* dimer-reconstructed surface with H3CO–Si(O)(O)–Si–Cl units: Quantum ESPRESSO (PBE, equivalent core) Si 2p XPS shift of the right-hand atom 0.88 eV
* H–Si–CH2–Si–OH dimer at ε = +0.5%: VASP (PBE, half hole) Si 2p XPS shift of the right-hand atom 1.13 eV